DFT (r2SCAN) gives the nitrogen recoil atom in N4Si3 (β-Si3N4 structure, on a threefold axis, 3-fold coordinated by Si, 182-atom supercell at 0 K, PKA direction about 3° off a bond axis, pointing toward that neighbour, 3° from the nearest bond direction, 87° from the c axis, impact parameter 0.1 Å with the Si atom 1.7 Å ahead, single trajectory at a PKA energy of 51.4 eV) (remark: not checked against measurements) a stored defect energy after relaxation of 6.24 eV.
r2SCAN molecular dynamics predicts that the carbon recoil atom in CSi (F-43m, cubic) (PKA coordinated by 4 Si, 184-atom supercell, 0 K, recoil direction [-0.2 -1 -0.57], 29° from the direction to a bonded neighbor, impact parameter 0.9 Å with the Si atom 1.6 Å ahead) (remark: not checked against measurements) has a stored defect energy after relaxation (35.7 eV PKA) of 6.41 eV, a stored defect energy after relaxation (61.6 eV PKA) of 9.56 eV, a stored defect energy after relaxation (81 eV PKA) of 11.70 eV and a stored defect energy after relaxation (88.7 eV PKA) of 11.66 eV.
DFT (r2SCAN) gives the oxygen recoil atom in N2OSi2 (sinoite-type, a > b > c, coordinated by 2 Si, 200-atom cell, T = 0 K, initial velocity along [-0.39 1 -0.21], 48° from a bond vector toward a neighbor, aimed to miss the N atom 2.6 Å ahead by 0.6 Å, one run at a recoil energy of 22.6 eV) (remark: not checked against measurements) a stored defect energy after relaxation of 9.32 eV.
HSE06 on r2SCAN geometries predicts that the arsenic recoil atom in ordered In0.5Ga0.5As (CuAu-ordered ZB, first shell 2 Ga and 2 In, 144 atoms per supercell, 0 K, recoil direction roughly 3° from [111], 70° off the closest bond, b = 2.2 Å from the As atom 3.3 Å downstream, single run, ER = 9.95 eV) (remark: not checked against measurements) has a stored defect energy after relaxation of 5.63 eV.